Calculated properties

Sc2Co2Si (space group C2/m), neutral Co vacancy, 35-atom cell, from the pure elements / DFT-r2SCAN / E_f: 1.21 eV
TiMo2S6 (space group Cm), sheet, 2 layers / DFT (LDA) / near-Fermi-level density of states (DOS, window half-width ≈ 0.2 eV): 0.313 states/eV per atom
Ni3Cu3Al2 (space group R3m), neutral Al vacancy (8-fold site), 32-atom cell / r2SCAN+rVV10 / near-Fermi-level density of states (DOS, window half-width ≈ 0.4 eV): 0.559 states/eV per atom
vanadyl molybdate (space group P4/n), Ta at the Mo position, 1 in 4 / DFT-HSE06 (remark: doubtful) / substitutional energy: -1.52 eV
(11-20) MgPb3SnS5 surface (space group R3m), 4.0 Å film / DFT-HSE06 / calculated electronic band gap: 2.61 eV
Hf3Nb2C3N2, (110) film, about 9 Å thick (on the ordered crystal's own axes) / BEEF-vdW / near-Fermi-level density of states (DOS, window half-width ≈ 0.2 eV): 0.297 states/eV per atom
Sc3Te4 (space group Cmmm) / mBEEF / near-Fermi-level density of states (DOS, window half-width ≈ 0.4 eV): 0.409 states/eV per atom
Pb3CdS4 (space group Imm2), (100) surface, 6.1 Å film / DFT-HSE06 / calculated E_g^dir: 1.292 eV
MgZr3 (space group P4/mmm), Hf at the Zr position (next to 12 Zr), 1 in 27 / PET-OMat-S (machine-learned potential) / substitutional energy: -0.10 eV
iron(II) fluoride, (001) film, about 10 Å thick, with Cl for the outermost F / DFT-r2SCAN / maximum atom-resolved spin moment: 3.748 Bohr magnetons
Mg2LaZn2, (100) film, about 9 Å thick (on the ordered crystal's own axes), with Ce for the outermost La / DFT-PBEsol / total magnetic moment per atom: 0.14 μ_B/atom
In5GaAs6 (space group P3m1), neutral As vacancy (site 3 of 6), 36-atom cell / vdW-DF2 / calculated energy separation between the highest filled and lowest empty states: 0.000 eV
TaTe5 (space group Cmcm), sheet, 1 layer / HSE06+D3(BJ) / calculated electronic band gap: 0.00 eV
(11-20) LuBiO3 surface (space group R3c), 11.8 Å film / BEEF-vdW / ionization potential: 6.04 eV
Heusler MnRu2Ga (space group Fm-3m), (110) surface, 8.4 Å film / DFT-PBEsol (remark: not the ground state) / total magnetic moment per atom: 0.59 μ_B/atom
(010) TiNb2Mo3 surface (space group Cmm2), 9.0 Å film / DFT-PBEsol / near-Fermi-level density of states (DOS, window half-width ≈ 0.2 eV): 1.157 states/eV per atom
MgGaVS3Se (space group Cm) / DFT-r2SCAN / strong optical absorption onset E_onset at 10 μm⁻¹: 2.918 eV / reflectance at 589 nm: 18.04 % / refractive index n (λ = 589 nm): 2.453 / extinction coefficient κ (λ = 589 nm): 0.220 / refractive index n (λ = 193 nm): 2.180 / extinction coefficient κ (λ = 193 nm): 1.204
V2GaC MAX phase, Cr at the vanadium position, 1 in 16 / DFT-PBEsol / near-Fermi-level density of states (DOS, window half-width ≈ 0.4 eV): 0.579 states/eV per atom
MgNi2In4 (space group R-3m), (10-11) surface, 11.1 Å film / MACE-MPA-0 (machine-learned potential) / γ_surf: 0.67 J m⁻²
(010) MnFe2Ni3 surface (space group Amm2), 5.2 Å film / DFT (LDA) (remark: doubtful) / spin polarisation near the Fermi level: -37.55 %
Ti6Ni2N (space group C2/m) / PET-OMat-S (machine-learned potential) / min. optical phonon freq. at Γ (imag. as negative): 101.2 cm^-1
Ti3Ir2NiInAl2 (space group Amm2), neutral Ti vacancy (site 1 of 2), 27-atom cell / DFT-r2SCAN / near-Fermi-level density of states (DOS, window half-width ≈ 0.4 eV): 0.507 states/eV per atom
ZrTi3Pt4Si4 (space group Pm), neutral Ti vacancy (site 2 of 3), 24-atom cell, from the pure elements / PET-MAD-S 1.6 (machine-learned potential) / E_f: 3.02 eV
TiPt12Sn3 (space group P4/mmm) / DFT-r2SCAN / unit-cell parameter a: 3.994 Å / unit-cell edge length c: 16.04 Å